{"compound": "SiC", "space_group": "#44", "system": "under -3% of biaxial strain in the (110) plane", "method": "DFT (PBEsol)", "lattice parameter a [angstrom]": 2.990, "unit-cell edge length b [angstrom]": 3.114, "c [angstrom]": 4.228}
{"compound": "LaCuSbO", "space_group": "P4/nmm", "system": "(101) surface, 7.6 Å film", "method": "PBE+D3(BJ)", "electronic density of states near the Fermi level (within about 0.2 eV) [states/eV per atom]": 0.354}